Computed values

crystal & symmetry & theory & result & lab value \\
\hline
orthorhombic MgNiMnF6 & Pmn21, #31 & r2SCAN+U & density ρ 3.96 g/cm^3; energy above the lowest-energy combination of other phases 9 meV/atom & - \\
orthorhombic NiPd2O3 & Cccm, #66 & r2SCAN+U & density ρ 7.39 g/cm^3; energy above the lowest-energy combination of other phases 52 meV/atom & - \\
trigonal Mn2Ge & P-3m1, #164 & r²SCAN & density ρ 6.82 g/cm^3; energy above the lowest-energy combination of other phases 98 meV/atom; total DOS at the Fermi energy 0.33 per eV per atom & - \\
tetragonal Au2InGaTe4 & I-4, #82 & r²SCAN & density ρ 6.73 g/cm^3; energy above the lowest-energy combination of other phases 15 meV/atom; E_coh per atom 2.95 eV/atom & - \\
zeta-Ta4C3 & - & GGA-PBEsol & density ρ 14.87 g/cm^3; energy above the lowest-energy combination of other phases 39 meV/atom; total DOS at the Fermi energy 0.31 per eV per atom & - \\
cubic SrTe2 & Pa-3, #205 & r²SCAN & density ρ 4.60 g/cm^3; energy above the lowest-energy combination of other phases 99 meV/atom; E_coh per atom 3.37 eV/atom & - \\
orthorhombic Pd5Au2In2 & Cmcm, #63 & r²SCAN & density ρ 12.95 g/cm^3; energy above the lowest-energy combination of other phases 22 meV/atom; E_coh per atom 4.00 eV/atom; total DOS at the Fermi energy 0.28 per eV per atom & - \\
orthorhombic Nd2BeBO2 & Immm, #71 & r²SCAN & density ρ 6.24 g/cm^3; energy above the lowest-energy combination of other phases 378 meV/atom; total DOS at the Fermi energy 0.24 per eV per atom & - \\
monoclinic RbLiMg5Zn2Te8 & C2, #5 & r²SCAN & density ρ 3.43 g/cm^3; energy above the lowest-energy combination of other phases 90 meV/atom; E_coh per atom 2.79 eV/atom & - \\
trigonal CaHfZrN3 & P-3m1, #164 & r²SCAN & density ρ 7.70 g/cm^3; energy above the lowest-energy combination of other phases 15 meV/atom; E_coh per atom 6.60 eV/atom; total DOS at the Fermi energy 0.18 per eV per atom & - \\
chalcopyrite AgAlS2 & - & r2SCAN+rVV10 & density ρ 3.94 g/cm^3; E_coh per atom 4.17 eV/atom & density 3.94 g/cm³ (chalcopyrite) \\
AgOCN & P21/m & optB86b-vdW & density ρ 4.15 g/cm^3; energy above the lowest-energy combination of other phases 265 meV/atom & density 4 g/cm³ (cyanate) \\
tetragonal LiCuO & I4/mmm, #139 & r2SCAN+U & density ρ 4.25 g/cm^3; energy above the lowest-energy combination of other phases -30 meV/atom & - \\
tetragonal ordered Hg0.5Zn0.5I2 & I-4, #82 & DFT-LDA & density ρ 6.04 g/cm^3; energy above the lowest-energy combination of other phases 0 meV/atom & - \\
La3IrO & Pnma & r²SCAN & density ρ 8.60 g/cm^3; energy above the lowest-energy combination of other phases 17 meV/atom; E_coh per atom 5.99 eV/atom; total DOS at the Fermi energy 0.70 per eV per atom & - \\
orthorhombic VOF & Pnma, #62 & r2SCAN+U & density ρ 3.97 g/cm^3; energy above the lowest-energy combination of other phases 23 meV/atom & VOF (rutile, P42/mnm): density 4.41 g/cm³ (X-ray density, X-ray cell) \\
cubic Ta7Fe9Sb8 & F-43m, #216 & r²SCAN & density ρ 11.05 g/cm^3; energy above the lowest-energy combination of other phases 53 meV/atom; E_coh per atom 5.03 eV/atom & - \\
orthorhombic KSr2Bi & Cmcm, #63 & r2SCAN+rVV10 & density ρ 3.78 g/cm^3; E_coh per atom 2.40 eV/atom & - \\
LiFeAs & I-4m2 & r²SCAN & density ρ 4.66 g/cm^3; energy above the lowest-energy combination of other phases 201 meV/atom; E_coh per atom 3.33 eV/atom; total DOS at the Fermi energy 0.42 per eV per atom & - \\
orthorhombic Bi2SnS4 & Pnma, #62 & r²SCAN & density ρ 5.93 g/cm^3; energy above the lowest-energy combination of other phases 11 meV/atom; E_coh per atom 3.24 eV/atom & - \\
tetragonal LiIn2PTe2 & I-4m2, #119 & r2SCAN+rVV10 & density ρ 4.85 g/cm^3; energy above the lowest-energy combination of other phases 20 meV/atom; E_coh per atom 3.17 eV/atom & - \\
tetragonal TiNi4H & P4/mmm, #123 & r²SCAN & density ρ 8.11 g/cm^3; energy above the lowest-energy combination of other phases 17 meV/atom; E_coh per atom 4.57 eV/atom; total DOS at the Fermi energy 0.16 per eV per atom & - \\
P & I213 & r²SCAN & density ρ 2.64 g/cm^3; E_coh per atom 3.33 eV/atom & P (molecular P4): density 1.82 g/cm³; P (white, I-43m): cohesive energy 316.3 kJ/mol (atomization enthalpy at 298 K) \\
tetragonal VSi2 & I4/mmm, #139 & GGA-PBEsol & density ρ 4.74 g/cm^3; energy above the lowest-energy combination of other phases 68 meV/atom; total DOS at the Fermi energy 0.40 per eV per atom & VSi2 (C40, P6222): density 4.63 g/cm³ \\
Cu4Mn13Al11Te32 & P-4 & r²SCAN & density ρ 4.84 g/cm^3; energy above the lowest-energy combination of other phases 27 meV/atom; E_coh per atom 3.34 eV/atom; total DOS at the Fermi energy 0.31 per eV per atom & - \\
CuS2 & Pa-3 & r²SCAN & density ρ 4.38 g/cm^3; energy above the lowest-energy combination of other phases 10 meV/atom; E_coh per atom 3.45 eV/atom; total DOS at the Fermi energy 0.48 per eV per atom & density 4.24 g/cm³ (pyrite type) \\
4H-BaRuO3 & - & r²SCAN & density ρ 6.97 g/cm^3; energy above the lowest-energy combination of other phases -29 meV/atom; E_coh per atom 5.42 eV/atom; total DOS at the Fermi energy 0.33 per eV per atom & - \\
rhombohedral Rb2Ge2O3 & R-3m, #166 & r2SCAN+rVV10 & density ρ 4.31 g/cm^3; energy above the lowest-energy combination of other phases 73 meV/atom; E_coh per atom 4.22 eV/atom & - \\
Sr4IrO6 & R-3c & r²SCAN & density ρ 6.51 g/cm^3; energy above the lowest-energy combination of other phases -22 meV/atom; E_coh per atom 5.35 eV/atom & - \\
Mg4HgSiB4 & P-6m2 & r²SCAN & density ρ 4.58 g/cm^3; energy above the lowest-energy combination of other phases 103 meV/atom; E_coh per atom 3.76 eV/atom; total DOS at the Fermi energy 0.27 per eV per atom & - \\
Be2GeO4 & Pmn21 & r²SCAN & density ρ 3.92 g/cm^3; E_coh per atom 5.64 eV/atom & Be2GeO4 (R-3): density 3.868 g/cm³ \\
cubic NaBiMo2O6 & Fm-3m, #225 & r²SCAN & density ρ 7.04 g/cm^3; energy above the lowest-energy combination of other phases 234 meV/atom; E_coh per atom 4.91 eV/atom; total DOS at the Fermi energy 0.46 per eV per atom & - \\